Calculations on HgHfSe2 (space group P-3m1) with r2SCAN+rVV10 yield a bulk modulus K of 26 GPa.

With r2SCAN+rVV10, we obtain for monoclinic GdCd7Zn8AsTe7Se8 (space group No. 8) a ρ_calc of 5.66 g/cc, an energy relative to the most stable decomposition products of 68 meV per atom and an atomization energy per atom of 2.85 eV atom⁻¹.

Calculations on KTl7U2O10 (space group Cm) with DFT-r2SCAN yield a formation energy per atom of -1.85 eV atom⁻¹.

With DFT-r2SCAN, we obtain for hexagonal Sc2Ga4O9 (space group No. 193) a formation energy per atom of -2.63 eV atom⁻¹.

With r2SCAN+rVV10, we obtain for tetragonal GdCuHg22Cd8S32 (space group No. 111) (remark: the magnetic order is undecided) a largest atomic magnetic moment of 6.97 μ_B, a spontaneous magnetization of 0.05 T and an energy advantage of parallel spin alignment over the best alternative arrangement of 0.0 meV per magnetic atom.

Calculations on orthorhombic KTiON (space group No. 29) with r2SCANh yield a calculated energy band gap of 3.65 eV.

With DFT-r2SCAN, we obtain for orthorhombic GdScS3 (space group No. 62) a net spin moment of 0.00 μ_B/atom.

With DFT-r2SCAN, we obtain for orthorhombic CsLaRu4As4 (space group No. 65) an average volume per atom of 21.1 Å3/atom.